{"formula": "DyIr2Si", "sg": "I4_1/amd", "xc": "GGA-PBE", "remark": "4f levels left out", "calculated band gap [eV]": 0.0}